First-principles data

Formula, Case, Theory, Remark, Transition level above valence band of amorphous InGaZnO4 (+1/-1) [eV], Transition level below conduction band of amorphous InGaZnO4 (+1/-1) [eV], Transition level above valence band of amorphous SiO2 (+1/-1) [eV], Transition level below conduction band of amorphous SiO2 (+1/-1) [eV]
interstitial H near the interface of amorphous SiO2 on amorphous InGaZnO4, "6.0 Å into the amorphous InGaZnO4 from interface 2, bonded to 1 O at charge +1, bonded to 1 In + 1 Zn at charge -1", HSE06, one site in one model; one charge is only metastable; not converged with the cell's size; this method missed its lab check, 3.68, -1.05, 4.86, 2.62